At the LAK level, orthorhombic ZrCo3Ni3Si6 in Cmm2, no. 35 (remark: doubtful: it includes the strain energy of another functional's geometry) shows an enthalpy of mixing ΔH_mix from the P6/mmm end members ZrCo6Si6 and ZrNi6Si6 of -5.629 meV atom⁻¹.